First-principles data

Ti<sub>2</sub>HfS<sub>6</sub> (No. 162), -0.5% biaxial strain in the (0001) plane
functional: rVV10
lowest zone-center optical phonon frequency (negative if imaginary): 49.49 1/cm

CuBOSe (No. 9), at 1.5 GPa
functional: PBEsol
calculated E<sub>g</sub> (direct): 1.330 eV

CuMoZrHf (No. 216), on the lattice of HfZrMoIr
functional: PET-OMat-S (machine-learned potential)
remark: without LO-TO splitting
maximum zone-center phonon frequency (no LO-TO splitting): 190 1/cm

ScSb3Se6 (R3m)
functional: PET-OMat-S+D3(BJ) (machine-learned potential)
C<sub>44</sub>: 17.98 GPa
VRH Poisson's ratio: 0.282